DFT results

compound  case  theory  remark  result
Cl occupying the oxygen site in a-InGaZnO4 cooled from the melt at 270 K/ps  fourfold-coordinated O site, originally 1.87 Å from Ga, 2.03 and 2.05 Å from two Zn, 2.26 Å from In, Fermi level at the bottom of the conduction band, ½Cl2 and ½O2 as references  HSE06 (relaxed in HSE06)  a learned potential made the glass; not checked against measurements; one site in one model; includes a lasting rearrangement of the glass  formation energy (charge +1) 1.77 eV
Al(CH3)3F/Ru(0001)  -  RPBE//rev-vdW-DF2  the same calculation in rev-vdW-DF2 missed its lab check; a bond is so stretched that an adsorbate may be little more than its pieces; a pose with a barely broken bond is lower; some starts fell apart, so it may be short-lived  formation energy (against Al(s), CH4(g), HF(g) and H2(g)) 0.23 eV
CH2CH(CH)O/Mo(111)  -  RPBE//rev-vdW-DF2  the same calculation in rev-vdW-DF2 missed its lab check  formation energy (against CH4(g), H2O(g) and H2(g)) 3.50 eV
interstitial O2 in a-InGaZnO with In:Ga:Zn = 2:1:1  mean of sites neighboring voids, ε_F at the CBM, chemical potential set by O2 gas  HSE06 (relaxed in HSE06)  a learned potential made the glass; not checked against measurements, and a related check on crystals missed; without dispersion  formation energy (charge 0) 1.11 eV; formation energy (charge -1) 0.49 eV; formation energy (charge -2) 0.01 eV